DFT results

1. wurtz-stannite MgCu2SiS4, ε_biax = -3.6% in the (010) plane: DFT (r2SCAN) (remark: without LO-TO splitting) maximum zone-center phonon frequency (no LO-TO splitting) 539 cm-1